hexagonal MnHg$_3$OF$_6$ (P6$_3$mc) by PBE+U -> lattice constant a 7.862 Å, lattice constant c 6.025 Å
zinc-blende GaP by DFT-PBEsol -> lattice constant a 5.435 Å, density 4.165 g/cm³, mean distance to the nearest neighbour 2.354 Å [experimental value: a = 5.45 Å (300 K), density = 4.13 g/cm³ (zincblende, 300 K)]
Ti3VB4 (Pm) by DFT-PBE -> lattice constant a 4.509 Å, lattice constant b 3.022 Å, lattice constant c 6.011 Å, density 4.821 g/cm³, mean distance to the nearest neighbour 2.056 Å, β of the conventional cell 90.74 °
Na (Im-3m) by DFT-PBE -> lattice constant a 4.201 Å, density 1.030 g/cm³, mean distance to the nearest neighbour 3.638 Å [experimental value: a = 4.291 Å (bcc, 293 K), density = 0.97 g/cm³ (bcc)]